Simulation summary

Crystal  Space group  System  Theory  Result
cubic KNbO₃  Pm3̄m  (110) biaxial strain, ε = -0.75%  GGA-PBEsol  strain-induced change in total energy 1.583 meV atom⁻¹; avg. in-plane stress (+ = tension) -2.902 GPa
rhombohedral MgI₂  R3̄m  (0001) biaxial strain, ε = +1.5%  PET-OMat-S+D3(BJ) (machine-learned potential)  strain-induced change in total energy 2.808 meV atom⁻¹; avg. in-plane stress (+ = tension) 0.858 GPa
tetragonal BaSrTi₂O₆  P4mm  (001) biaxial strain, ε = +1.5%  CHGNet 0.3.0 (machine-learned potential)  strain-induced change in total energy 4.404 meV atom⁻¹; avg. in-plane stress (+ = tension) 3.590 GPa
rhombohedral CoNiO₂  R3̄m  +0.75% uniaxial deformation along [0001]  PET-OMat-S (machine-learned potential)  strain-induced change in total energy 0.345 meV atom⁻¹; uniaxial stress (tension positive) 1.542 GPa